the isolated neutral Al–Al diatomic system (lowest electronic state found, relative to the separate atoms) was studied in scalar-relativistic CCSD(T) (remark: not checked against measurements), where its interaction energy (1.4 Å apart) equals 12.78 eV, its interaction energy (1.5 Å apart) equals 8.905 eV, its interaction energy (1.6 Å apart) equals 5.918 eV, its interaction energy (1.8 Å apart) equals 1.975 eV, its interaction energy (2 Å apart) equals -0.080 eV and its interaction energy (2.2 Å apart) equals -1.003 eV.
the B + Y system (two neutral atoms in free space) (lowest electronic state found, relative to the separate atoms) was studied in scalar-relativistic r²SCAN (remark: not checked against measurements), where its interaction energy (1.5 Å apart) equals 2.385 eV, its interaction energy (1.6 Å apart) equals 0.801 eV, its interaction energy (1.8 Å apart) equals -0.976 eV and its interaction energy (2 Å apart) equals -2.363 eV.
the Na + Ti system (two neutral atoms in free space) (lowest electronic state found, relative to the separate atoms) was studied in scalar-relativistic MP2 (remark: not checked against measurements; less sure, as one determinant describes the pair poorly), where its interaction energy (1.8 Å apart) equals 3.093 eV, its interaction energy (2 Å apart) equals 1.783 eV, its interaction energy (2.2 Å apart) equals 1.033 eV, its interaction energy (2.4 Å apart) equals 0.584 eV and its interaction energy (2.6 Å apart) equals 0.329 eV.
an isolated pair of neutral Pt and Hg atoms (lowest electronic state found, relative to the separate atoms) was studied in scalar-relativistic PBE0 (remark: not checked against measurements), where its interaction energy (0.45 Å apart) equals 8147.6 eV, its interaction energy (0.5 Å apart) equals 5648.3 eV, its interaction energy (0.6 Å apart) equals 2933.7 eV, its interaction energy (0.7 Å apart) equals 1642.0 eV, its interaction energy (0.8 Å apart) equals 958.9 eV and its interaction energy (0.9 Å apart) equals 579.2 eV.
an isolated pair of neutral B and Xe atoms (lowest electronic state found, relative to the separate atoms) was studied in scalar-relativistic CCSD(T) (remark: not checked against measurements), where its interaction energy (0.5 Å apart) equals 618.2 eV, its interaction energy (0.6 Å apart) equals 364.2 eV, its interaction energy (0.8 Å apart) equals 146.5 eV, its interaction energy (0.9 Å apart) equals 99.14 eV, its interaction energy (1 Å apart) equals 68.21 eV and its interaction energy (1.1 Å apart) equals 46.85 eV.
the La + Os system (two neutral atoms in free space) (lowest electronic state found, relative to the separate atoms) was studied in scalar-relativistic CCSD(T) (remark: not checked against measurements; less sure, as one determinant describes the pair poorly), where its interaction energy (0.8 Å apart) equals 844.5 eV.
the Tc + Ir system (two neutral atoms in free space) (lowest electronic state found, relative to the separate atoms) was studied in scalar-relativistic CCSD(T) (remark: not checked against measurements; lacks spin-orbit coupling, which matters here), where its interaction energy (1.1 Å apart) equals 143.9 eV, its interaction energy (1.2 Å apart) equals 86.20 eV, its interaction energy (1.3 Å apart) equals 50.52 eV, its interaction energy (1.4 Å apart) equals 28.59 eV, its interaction energy (1.5 Å apart) equals 15.20 eV and its interaction energy (1.6 Å apart) equals 7.154 eV.
the C + Ir system (two neutral atoms in free space) (lowest electronic state found, relative to the separate atoms) was studied in scalar-relativistic Hartree-Fock (remark: not checked against measurements), where its interaction energy (0.2 Å apart) equals 7283.5 eV, its interaction energy (0.25 Å apart) equals 4467.4 eV, its interaction energy (0.3 Å apart) equals 2922.3 eV, its interaction energy (0.35 Å apart) equals 1970.6 eV, its interaction energy (0.4 Å apart) equals 1363.6 eV and its interaction energy (0.45 Å apart) equals 970.6 eV.
the Ar + Hf system (two neutral atoms in free space) (lowest electronic state found, relative to the separate atoms) was studied in scalar-relativistic r²SCAN (remark: not checked against measurements), where its interaction energy (0.3 Å apart) equals 7536.2 eV, its interaction energy (0.35 Å apart) equals 5028.0 eV, its interaction energy (0.4 Å apart) equals 3474.3 eV, its interaction energy (0.45 Å apart) equals 2440.0 eV, its interaction energy (0.5 Å apart) equals 1743.3 eV and its interaction energy (0.6 Å apart) equals 953.0 eV.
the Cr + Br system (two neutral atoms in free space) (lowest electronic state found, relative to the separate atoms) was studied in scalar-relativistic ωB97M-V (remark: not checked against measurements), where its interaction energy (1.2 Å apart) equals 47.90 eV, its interaction energy (1.3 Å apart) equals 30.50 eV, its interaction energy (1.4 Å apart) equals 19.15 eV, its interaction energy (1.5 Å apart) equals 11.61 eV, its interaction energy (1.6 Å apart) equals 6.282 eV and its interaction energy (1.8 Å apart) equals 0.231 eV.
the Cl + W system (two neutral atoms in free space) (lowest electronic state found, relative to the separate atoms) was studied in scalar-relativistic PBE0 (remark: not checked against measurements; lacks spin-orbit coupling, which matters here), where its interaction energy (1 Å apart) equals 131.7 eV, its interaction energy (1.1 Å apart) equals 84.46 eV, its interaction energy (1.2 Å apart) equals 53.59 eV, its interaction energy (1.3 Å apart) equals 33.58 eV, its interaction energy (1.4 Å apart) equals 20.47 eV and its interaction energy (1.5 Å apart) equals 11.61 eV.
the He + Re system (two neutral atoms in free space) (lowest electronic state found, relative to the separate atoms) was studied in scalar-relativistic r²SCAN (remark: not checked against measurements; lacks spin-orbit coupling, which matters here), where its interaction energy (1.2 Å apart) equals 8.462 eV, its interaction energy (1.3 Å apart) equals 5.742 eV, its interaction energy (1.4 Å apart) equals 4.169 eV, its interaction energy (1.5 Å apart) equals 3.228 eV, its interaction energy (1.6 Å apart) equals 2.342 eV and its interaction energy (1.8 Å apart) equals 1.341 eV.
Within scalar-relativistic MP2, an isolated pair of neutral Zn and Ta atoms (lowest electronic state found, relative to the separate atoms) (remark: not checked against measurements; lacks spin-orbit coupling, which matters here) is found to have an interaction energy (1.6 Å apart) of 11.73 eV, an interaction energy (1.8 Å apart) of 5.216 eV, an interaction energy (2 Å apart) of 2.185 eV, an interaction energy (2.2 Å apart) of 0.693 eV, an interaction energy (2.4 Å apart) of 0.125 eV and an interaction energy (2.6 Å apart) of -0.052 eV.
the H + Bi system (two neutral atoms in free space) (lowest electronic state found, relative to the separate atoms) was studied in scalar-relativistic PBE0 (remark: not checked against measurements; lacks spin-orbit coupling, which matters here), where its interaction energy (1.1 Å apart) equals 6.415 eV, its interaction energy (1.2 Å apart) equals 2.943 eV, its interaction energy (1.3 Å apart) equals 0.694 eV, its interaction energy (1.4 Å apart) equals -0.734 eV and its interaction energy (1.5 Å apart) equals -1.603 eV.
an isolated pair of neutral K and Mn atoms (lowest electronic state found, relative to the separate atoms) was studied in scalar-relativistic ωB97M-V (remark: not checked against measurements), where its interaction energy (1.1 Å apart) equals 48.61 eV, its interaction energy (1.2 Å apart) equals 32.73 eV, its interaction energy (1.3 Å apart) equals 22.26 eV, its interaction energy (1.4 Å apart) equals 15.36 eV, its interaction energy (1.5 Å apart) equals 10.89 eV and its interaction energy (1.6 Å apart) equals 8.032 eV.
an isolated pair of neutral Sr atoms (lowest electronic state found, relative to the separate atoms) was studied in scalar-relativistic LDA (remark: not checked against measurements), where its interaction energy (2.2 Å apart) equals 4.279 eV, its interaction energy (2.4 Å apart) equals 2.796 eV, its interaction energy (2.6 Å apart) equals 2.010 eV, its interaction energy (2.8 Å apart) equals 1.574 eV, its interaction energy (3 Å apart) equals 1.097 eV and its interaction energy (3.25 Å apart) equals 0.682 eV.